[MACE-MPA-0 (machine-learned potential)] Ti5CrRh4 (P4/mmm): GH = 43.70 GPa, Hill-averaged Young's modulus = 121.2 GPa, C11 = 234.3 GPa, C12 = 128.4 GPa, C13 = 167.5 GPa, C33 = 217.3 GPa
[PET-OMat-S (machine-learned potential)] VTa3NbC5 (R3m): GH = 180.1 GPa, Hill-averaged Young's modulus = 450.7 GPa, C11 = 528.1 GPa, C12 = 176.1 GPa, C13 = 201.7 GPa, C33 = 503.0 GPa
[GGA-PBEsol] CeS2 (Fm-3m): GH = 22.75 GPa, Hill-averaged Young's modulus = 62.63 GPa, C11 = 138.5 GPa, C12 = 57.68 GPa, C44 = 15.18 GPa, polycrystalline Poisson's ratio ν (Hill average) = 0.377
[SevenNet-0 (machine-learned potential)] ZrAgAl (P-6m2) (remark: doubtful: it relaxed to a cell whose proportions differ from the given one's by over 8%): GH = 30.16 GPa, Hill-averaged Young's modulus = 82.33 GPa, C11 = 143.5 GPa, C12 = 90.14 GPa, C13 = 81.91 GPa, C33 = 123.5 GPa
[EAM (force field)] Co5Pd3 (I4/mmm): GH = 61.55 GPa, Hill-averaged Young's modulus = 166.1 GPa, C11 = 285.4 GPa, C12 = 104.9 GPa, C13 = 161.8 GPa, C33 = 220.6 GPa
[SevenNet-0 (machine-learned potential)] MgHg2Zn3Te6 (Cm): GH = 11.32 GPa, Hill-averaged Young's modulus = 30.88 GPa, polycrystalline Poisson's ratio ν (Hill average) = 0.364
[GGA-PBEsol] RhSnTe (P21/c): GH = 57.65 GPa, Hill-averaged Young's modulus = 146.8 GPa, polycrystalline Poisson's ratio ν (Hill average) = 0.274, polycrystalline P-wave velocity = 4.589 km s⁻¹, polycrystalline transverse sound velocity = 2.562 km s⁻¹, Debye temperature ΘD from the average sound velocity = 303.0 K